Computed values

Within HSE06 at r2SCAN's lattice, a S-on-N substitution paired with a native N interstitial (S$_\text{N}$–N$_\text{i}$) in wurtzite GaN (q = 0, point group Cs) is found to have a bond length N-S (at the defect) of 1.639 Å.